Calculated properties

W at the coincidence interface of Ir(111) with bcc Ta(110), one solute atom per 0.77 nm², matched at 6:5 surface cells, rotated by 19.5°, Ta strained by 0.8% and -1.3%
functional: r2SCAN
remark: not checked against measurements; an idealized interface, with no sites tried inside the Ta
min E_seg vs. substitutional solute in bulk Ir (E_seg < 0: segregation favored): 0.16 eV

W at the coincidence interface of Ir(111) with two sheets of graphene, one solute atom per 0.83 nm², matched at 13:16 surface cells, rotated by 13.9°, graphene strained by -0.5% and -0.5%
functional: rev-vdW-DF2
remark: not checked against measurements; an idealized interface, with no sites tried inside the graphene
min E_seg vs. substitutional solute in bulk Ir (E_seg < 0: segregation favored): -0.36 eV